DFT results

Formula; Space group; Case; Method; Remark; Result
tetragonal Cr3Mn4; I4/mmm, no. 139; (101)-oriented surface, d_slab = 8.2 Å; r²SCAN+rVV10; -; density of states within about 0.2 eV of the Fermi energy 1.180 states/eV per atom
tetragonal Zr2MoGe2; P4/mbm, no. 127; -; r2SCAN meta-GGA; -; density of states within about 0.2 eV of the Fermi energy 0.307 states/eV per atom
TiFePt2; -; film with its surfaces parallel to the (100) planes, ~8 Å slab cut parallel to the {110} planes of the tetragonal parent structure; r2SCAN meta-GGA; doubtful; "density of states within about 0.2 eV of the Fermi energy 0.690 states/eV per atom; DOS spin polarization near EF -52.67 %; highest spin moment of any atom 3.241 Bohr magnetons"
trigonal Mg6RhAg2; P-3m1, no. 164; (10-10)-oriented surface, d_slab = 8.0 Å; DFT (PBEsol); doubtful; density of states within about 0.2 eV of the Fermi energy 0.497 states/eV per atom
Y8RuCu2; C2/m; (110) surface, 9.6 Å film; HISS; -; density of states within about 0.2 eV of the Fermi energy 0.837 states/eV per atom
orthorhombic Mn3Fe4Co2Ni; Pmmm, no. 47; -; DFT (PBEsol); doubtful; "density of states within about 0.2 eV of the Fermi energy 1.308 states/eV per atom; DOS spin polarization near EF -7.60 %; G_VRH 138.9 GPa; isotropic Young's modulus in the Voigt–Reuss–Hill (VRH) scheme 334.4 GPa; highest spin moment of any atom 1.657 Bohr magnetons; Hill-averaged Poisson ratio 0.204"
rhombohedral Sc5C; R-3m, no. 166; -; DFT (PBEsol); -; "density of states within about 0.2 eV of the Fermi energy 1.375 states/eV per atom; G_VRH 32.05 GPa; isotropic Young's modulus in the Voigt–Reuss–Hill (VRH) scheme 82.75 GPa; single-crystal elastic constant C11 135.4 GPa; single-crystal elastic constant C12 49.81 GPa; single-crystal elastic constant C13 26.49 GPa"
FeIr2Rh; -; film with its surfaces parallel to the (100) planes, ~8 Å slab cut parallel to the {110} planes of the tetragonal parent structure; r2SCAN meta-GGA; -; "density of states within about 0.2 eV of the Fermi energy 0.949 states/eV per atom; DOS spin polarization near EF -10.37 %; highest spin moment of any atom 3.363 Bohr magnetons"
trigonal Ti4CP2N; P-3m1, no. 164; (11-20)-oriented surface, d_slab = 4.7 Å; r2SCAN meta-GGA; -; density of states within about 0.2 eV of the Fermi energy 0.461 states/eV per atom
Sr3Cu2Sn4; C2/m; (001) surface, 9.1 Å film; r2SCAN meta-GGA; -; density of states within about 0.2 eV of the Fermi energy 0.330 states/eV per atom
Pd3Sn4; R-3m; -; r2SCAN meta-GGA; -; density of states within about 0.2 eV of the Fermi energy 0.338 states/eV per atom
orthorhombic Pd5Ni4; Immm, no. 71; -; r2SCAN meta-GGA; -; "density of states within about 0.2 eV of the Fermi energy 0.917 states/eV per atom; DOS spin polarization near EF -70.63 %; highest spin moment of any atom 1.041 Bohr magnetons"
Ta2WCu; P4/mmm; (110) surface, 4.6 Å film; r2SCAN meta-GGA; -; density of states within about 0.2 eV of the Fermi energy 0.868 states/eV per atom
tetragonal ZrCd; P4/nmm, no. 129; (110)-oriented surface, d_slab = 8.7 Å; DFT (PBEsol); -; density of states within about 0.2 eV of the Fermi energy 0.854 states/eV per atom
orthorhombic TiNbMo4; Cmmm, no. 65; -; r2SCAN meta-GGA; -; density of states within about 0.2 eV of the Fermi energy 0.560 states/eV per atom
tetragonal CaZnGa3; I4mm, no. 107; (100)-oriented surface, d_slab = 6.2 Å; r2SCAN meta-GGA; -; density of states within about 0.2 eV of the Fermi energy 0.392 states/eV per atom
tetragonal Mn2FeAl3; P4/mmm, no. 123; -; PBEsol+SOC; -; "density of states within about 0.2 eV of the Fermi energy 0.724 states/eV per atom; highest spin moment of any atom 2.007 Bohr magnetons; maximum absolute local orbital moment 0.030 Bohr magnetons"
hexagonal RhSn; P6_3/mmc, no. 194; -; OFR2; -; "density of states within about 0.2 eV of the Fermi energy 0.381 states/eV per atom; mean magnitude of the group velocity on the Fermi surface 7.832 10⁵ m/s"
Y2FeC2; C2/m; (001) surface, 11.3 Å film; r2SCAN meta-GGA; -; "density of states within about 0.2 eV of the Fermi energy 0.492 states/eV per atom; DOS spin polarization near EF 4.49 %; highest spin moment of any atom 1.533 Bohr magnetons"
cubic MgAuIn; F-43m, no. 216; (110)-oriented surface, d_slab = 4.5 Å; r2SCAN meta-GGA; -; density of states within about 0.2 eV of the Fermi energy 0.628 states/eV per atom
tetragonal Nb8In; I4/mmm, no. 139; -; HSE06 hybrid DFT; -; density of states within about 0.2 eV of the Fermi energy 0.810 states/eV per atom
tetragonal Y2Zn2Al; P4/mbm, no. 127; -; r2SCAN meta-GGA; -; density of states within about 0.2 eV of the Fermi energy 0.808 states/eV per atom
Ag3Cu2; P4/mmm; (110) surface, 8.0 Å film; HSE06 hybrid DFT; -; density of states within about 0.2 eV of the Fermi energy 0.257 states/eV per atom
Fe3Al; P63/mmc; (0001) surface, 10.3 Å film; MGGAC; -; "density of states within about 0.2 eV of the Fermi energy 0.629 states/eV per atom; DOS spin polarization near EF -56.90 %; highest spin moment of any atom 2.912 Bohr magnetons"
monoclinic Sr2In3Bi2; C2/m, no. 12; (100)-oriented surface, d_slab = 11.2 Å; HSE06 hybrid DFT; -; density of states within about 0.2 eV of the Fermi energy 0.410 states/eV per atom
trigonal La2Pd6Zn; P-3m1, no. 164; (10-10)-oriented surface, d_slab = 9.9 Å; BEEF-vdW; -; density of states within about 0.2 eV of the Fermi energy 0.364 states/eV per atom
monoclinic FeCr2S4; C2/m, no. 12; (010)-oriented surface, d_slab = 7.8 Å; DFT (PBEsol); doubtful; "density of states within about 0.2 eV of the Fermi energy 0.592 states/eV per atom; DOS spin polarization near EF -22.78 %; highest spin moment of any atom 1.491 Bohr magnetons"
tetragonal V7Sn; I4/mmm, no. 139; (100)-oriented surface, d_slab = 10.6 Å; DFT (PBEsol); -; density of states within about 0.2 eV of the Fermi energy 1.395 states/eV per atom
Zr6MoRh; I4/mmm; (100) surface, 9.3 Å film; r2SCAN meta-GGA; -; density of states within about 0.2 eV of the Fermi energy 1.093 states/eV per atom
rhombohedral YNi4GaAl2; R-3m, no. 166; (10-10)-oriented surface, d_slab = 5.8 Å; DFT-LDA; -; density of states within about 0.2 eV of the Fermi energy 0.644 states/eV per atom
SrZnGa; P63/mmc; -; r²SCAN+SOC; -; density of states within about 0.2 eV of the Fermi energy 0.763 states/eV per atom
tetragonal TaAl6; I4/mmm, no. 139; -; MS-B86bl; -; density of states within about 0.2 eV of the Fermi energy 0.351 states/eV per atom